Simulation summary

RPBE on r2SCAN geometries gives Re_i migration in TiC (space group #225) (remark: not checked against measurements) a barrier to long-range 3D migration of 1.06 eV, a transition-state solution energy of Re, highest saddle, vs. elemental bulk Re of 9.64 eV, a relative energy of the true interstitial configuration, referenced to the most stable configuration with the atom on a host site of 0.36 eV and an E_m for the direct interstitial mechanism, solute never residing on a host site of 1.37 eV.
r2SCAN on HSE06 geometries gives the C-Ta pair (C_O–Ta_Zr) in monoclinic ZrO2 (space group #14) (charge 0, spin 1/2, on the O site with 4 Zr at a mean 2.21 Å, about C1 symmetry, nucleus: Ta with 6 O at 1.95 to 2.28 Å and 1 C at 2.04 Å, part of the defect, 2.04 Å from the atom with the most spin) (remark: this charge is never the stable one) an integrated spin magnetization in the atom's Voronoi volume of -0.009 electrons.
r2SCAN meta-GGA gives interstitial S in RuO2 (space group P42/mnm) (most stable site, S next to 3 O, host Ru displaced off the lattice sites) (remark: run without spin, though r2SCAN would give the crystal moments) a minimum S-O distance of 1.50 Å and a distance from S to the nearest ideal Ru lattice site (vacant) of 0.70 Å.
rev-vdW-DF2 predicts that CH3OH* → CH3* + OH* on PF3-precovered Ru(0001) (2.9 PF3/nm²) (in-plane cell area 1.02 nm²) (remark: the program warned about an electronic state) has a carbon-oxygen distance in the activated complex (bond being broken) of 2.20 Å, a magnitude of the TS imaginary frequency with the slab atoms held fixed of 435 cm-1, a net adsorbate charge at the transition state from Bader analysis of -0.23 e and a ZPE(TS) − ZPE(reactant state) of -0.17 eV.